Simulation summary

Calculations on Sn$_{2}$Si$_{7}$C (space group P1) (ε$_{biax}$ = -2.4% in the (001) plane) with GFN1-xTB (tight binding) yield a strain energy per atom of 10.57 meV atom⁻¹ and an avg. in-plane stress (+ = tension) of -3.323 GPa.
With MACE-MPA-0 (machine-learned potential), we obtain for GaAl2BP4 (space group Pm) (+1% biaxial strain in the (001) plane) a strain energy per atom of 1.368 meV atom⁻¹ and an avg. in-plane stress (+ = tension) of 1.185 GPa.